Q: What does DFT (r2SCAN) give for In3 Pt7 (C2/m, no. 12) (P = 10 GPa)?
A: The density of states within about 0.2 eV of the Fermi energy is 0.501 states/eV per atom.

Task: estimate the SG4 result for Ir3 Nb4 Pt1 (P2/m, no. 10).
Answer: density of states within about 0.2 eV of the Fermi energy 0.792 states/eV per atom

Q: What does TASK give for Ru3Co3Ni2 (Immm)?
A: The density of states within about 0.2 eV of the Fermi energy is 1.185 states/eV per atom, the spin polarization P close to the Fermi level is -9.39 % and the highest spin magnetic moment among all atomic sites is 1.892 μB.

Task: estimate the DFT (PBEsol) result for Ga1 O3 V1 (R3c, no. 161) (in the AlGaO$_{3}$ lattice).
Answer: density of states within about 0.2 eV of the Fermi energy 0.540 states/eV per atom, spin polarization P close to the Fermi level 100 % and highest spin magnetic moment among all atomic sites 1.825 μB

Task: estimate the BLYP result for Ni1 Sc5 (C2/m, no. 12) (P = 8 GPa).
Answer: density of states within about 0.2 eV of the Fermi energy 1.201 states/eV per atom

Q: What does hybrid DFT (HSE06) give for In3 Pt2 (P-3m1, no. 164) (-1.5% axial strain in the [0001] direction)?
A: The density of states within about 0.2 eV of the Fermi energy is 0.197 states/eV per atom.

Q: What does hybrid DFT (HSE06) give for Sn2SiPTe2 (P-4m2)?
A: The density of states within about 0.2 eV of the Fermi energy is 0.447 states/eV per atom.

Task: estimate the TM result for F6 Pd1 Zr1 (R-3, no. 148).
Answer: density of states within about 0.2 eV of the Fermi energy 1.056 states/eV per atom